{"formula": "MoAgNi2", "sg": "I-4m2", "xc": "MACE-MPA-0 (machine-learned potential)", "elastic constant C44 [GPa]": 79.63, "Poisson's ratio (Hill average)": 0.381}
{"formula": "ZrTa3O6", "sg": "R-3", "xc": "DFT (r2SCAN)", "hole mass (harmonic mean over directions) [m_e]": 2.508, "highest zone-centre vibration of the computed cell [cm⁻¹]": 780.0}
{"formula": "Ag2GaBS4", "sg": "I-4", "xc": "DFT (LDA)", "volume [Å³ per atom]": 17.8}
{"formula": "tetragonal Cu2RuV", "sg": "P4/mmm, #123", "xc": "MACE-MPA-0 (machine-learned potential)", "formation energy [eV per atom]": 0.03}
{"formula": "trigonal Pt5Se6Te4", "sg": "P3m1, #156", "case": "+1.5% uniaxial strain parallel to [11-20]", "xc": "r2SCAN+D3(BJ)", "lowest optical phonon at the zone centre (negative if imaginary) [cm⁻¹]": 21.80}
{"formula": "hexagonal TiSTe", "sg": "P-6m2, #187", "case": "under 6 GPa pressure", "xc": "DFT (r2SCAN)", "density of states within about 0.2 eV of the Fermi level [states/eV per atom]": 0.692, "spin polarisation near the Fermi level [%]": 30.97, "largest spin moment on one atom [μB]": 0.194}
{"formula": "rhombohedral YRb2CsI6", "sg": "R3, #146", "xc": "DFT (r2SCAN)", "volume [Å³ per atom]": 54.3}
{"formula": "trigonal Mo2WO8", "sg": "P-3m1, #164", "xc": "BEEF-vdW", "calculated band gap [eV]": 0.00}
{"formula": "orthorhombic Pd3Co2MnTi3Zr3", "sg": "Cmm2, #35", "xc": "DFT-PBEsol", "remark": "doubtful: it relaxed to a cell whose proportions differ from the given one's by over 8%", "density of states within about 0.4 eV of the Fermi level [states/eV per atom]": 0.892, "shear modulus (Hill average) [GPa]": 46.08, "Young's modulus (Hill average) [GPa]": 126.7, "highest zone-centre vibration of the computed cell [cm⁻¹]": 288.5, "energy of mixing from ZrTiCoPd and ZrTiMnPd in the P4mm structure [meV/atom]": 5.191, "Poisson's ratio (Hill average)": 0.374}
{"formula": "cubic TaCrF6", "sg": "Fm-3m, #225", "xc": "hybrid DFT (HSE06)", "magnetic moment [μB per atom]": 0.62}
{"formula": "CuPdAu7", "sg": "P312", "xc": "PBEsol+DMFT", "largest lasting moment of a d shell in the paramagnet [μB]": 0.012, "largest instantaneous moment of a d shell [μB]": 0.603, "mass enhancement of the quasiparticles": 1.005}
{"formula": "trigonal SnZrS2Te2", "sg": "P3m1, #156", "case": "+1.5% uniaxial strain parallel to [11-20]", "xc": "DFT (LDA)", "density of states within about 0.2 eV of the Fermi level [states/eV per atom]": 0.254, "energy relative to the unstrained cell [meV/atom]": 1.223, "uniaxial stress, positive in tension [GPa]": 0.911}